hexagonal TiRhAs in P6̄2m, no. 189 by PET-OMAD-S (machine-learned potential) (remark: without LO-TO splitting) -> highest zone-center phonon 278 cm⁻¹
monoclinic K₂PbSn₂Se₄ in C2/m, no. 12, germanium on the tin site, 1 of 12 replaced by r2SCAN+rVV10 -> calculated widest gap near the Fermi level 0.865 eV, calculated gap between filled and empty levels 0.865 eV
tetragonal Pt₂AuGa₂ (100) in P4/mbm, no. 127, 14.8 Å thick film by DFT (PBEsol) -> work function 5.02 eV
Bi2AsS in R-3m by DFT-LDA -> volume 25.2 Å³ per atom
LaNiBi in F-43m by DFT (PBEsol) -> volume 24.3 Å³ per atom
Ti4CoNiAl5 in Pm by MACE-MPA-0 (machine-learned potential) -> shear modulus (Hill average) 52.27 GPa, Young's modulus (Hill average) 136.8 GPa, highest zone-centre vibration of the computed cell 367.5 cm⁻¹, energy of mixing from Ti4Co2Al5 and Ti4Ni2Al5 in the P2/m structure -0.911 meV/atom, Poisson's ratio (Hill average) 0.308, longitudinal speed of sound in a polycrystal 6.526 km/s
IrIn8O8 in I4/mmm, neutral C interstitial, 34-atom cell by r2SCAN+D3(BJ)-ATM -> density of states within about 0.4 eV of the Fermi level 0.004 states/eV per atom, net spin moment of the cell 0.000 μB, largest spin moment on one atom 0.000 μB
BaY₂Ag₃, film, in (110) orientation,, slab thickness of about 8 Å, indexed in the ordered cell, Ba atoms nearest the surface replaced with Ca by HSE06 hybrid DFT -> calculated band gap 0.00 eV
LaRu₂Sb₂, film, in (101) orientation,, ~8 Å thick, indexed on the ordered crystal's axes by DFT (PBEsol) -> work function 4.54 eV
tetragonal Ba₄Sr₅Ir in I4/mmm, no. 139, neutral barium vacancy, pure-element reservoirs, 30-atom supercell by HSE06 hybrid DFT (remark: doubtful: it includes the strain energy of another functional's geometry) -> formation energy 0.99 eV
orthorhombic GaAl₂NP₂ in Imm2, no. 44 by HSE06 hybrid DFT -> volume 16.7 Å³ per atom
ScHf₅C₆, film, in (010) orientation,, ~10 Å thick ({110} of the parent cubic lattice), outermost Hf replaced by Zr by DFT (PBEsol) -> density of states within about 0.2 eV of the Fermi level 0.360 states/eV per atom
ζ-Fe2N-type tungsten semicarbide by TM -> density of states within about 0.4 eV of the Fermi level 0.477 states/eV per atom
trigonal Au₃In₄Bi₃ (112̄0) in P3m1, no. 156, 4.4 Å thick film by DFT (PBEsol) -> surface energy 0.46 J/m²
rhombohedral BaAuGa₂ (112̄0) in R3̄m, no. 166, 8.8 Å thick film by DFT (PBEsol) -> density of states within about 0.2 eV of the Fermi level 0.534 states/eV per atom
rhombohedral In₄NAs₂Sb in R3m, no. 160, neutral indium-on-arsenic antisite (site 1 of 2), periodic cell with 32 atoms by r2SCAN meta-GGA -> density of states within about 0.4 eV of the Fermi level 0.158 states/eV per atom
orthorhombic Cr₃CoB₂ in Fmm2, no. 42 by DFT (PBEsol) -> density of states within about 0.4 eV of the Fermi level 0.677 states/eV per atom
tetragonal Ta₂Mn (001) in I4/mmm, no. 139, 4.8 Å thick film by r2SCAN+rVV10 -> surface energy 3.58 J/m²
hexagonal ZrCuGa in P6̄m2, no. 187, hafnium on the zirconium site (site 1 of 2), 1 of 12 replaced by HSE06 hybrid DFT -> density of states within about 0.4 eV of the Fermi level 0.310 states/eV per atom
tetragonal Cu₂GaAl₃ in P4̄m2, no. 115 by r2SCAN meta-GGA -> lattice constant a 4.055 Å, lattice constant c 5.714 Å
T′-lanthanum cuprate in I4/mmm, no. 139, antimony on the copper site, 1 of 5 replaced by r2SCAN+D3(BJ)-ATM -> substitution energy -0.49 eV
HfTiTa2Ge2 in I4mm by r2SCAN meta-GGA -> lattice constant a 3.826 Å, lattice constant c 14.49 Å, density 11.48 g/cm³, mean distance to the nearest neighbour 2.701 Å, mean distance from Ti to its 5 nearest neighbours 2.746 Å
tetragonal HoCo₂Si₂ (100) in I4/mmm, no. 139, 3.8 Å thick film by r2SCAN meta-GGA -> density of states within about 0.2 eV of the Fermi level 0.774 states/eV per atom, spin polarisation near the Fermi level -20.19 %, largest spin moment on one atom 3.831 μB
monoclinic Sn₄S₄Se₃Te in Pm, no. 6, neutral sulfur vacancy (site 3 of 4), periodic cell with 24 atoms by r2SCAN+D3(BJ) -> density of states within about 0.4 eV of the Fermi level 0.113 states/eV per atom